| compound | symmetry | system | theory | average lattice thermal conductivity at 300 K from the Boltzmann transport equation with a machine-learned potential [W/(m K)] | κ$_{L}$ along the highest-κ$_{L}$ direction (BTE, MLIP, 300 K) [W/(m K)] | κ$_{L}$ along the lowest-κ direction at 300 K (MLIP, BTE) [W/(m K)] | κ$_{L}$ anisotropy (max/min) at 300 K from the phonon BTE with an ML potential | orientation-averaged phonon thermal conductivity at 300 K excluding phonon-isotope scattering (BTE with MLIP force constants) [W/(m K)] | mean relative phonon linewidth at 300 K (BTE, machine-learning potential) [%] |
|---|---|---|---|---|---|---|---|---|---|
| Ag2 Ge1 Se4 Zn1 | I$\bar{4}$, No. 82 | temperature: 300 | Boltzmann equation in PET-MAD, on a structure that the potential relaxed and DFT didn't | 0.61 | 0.64 | 0.54 | 1.18 | 0.61 | 6.12 |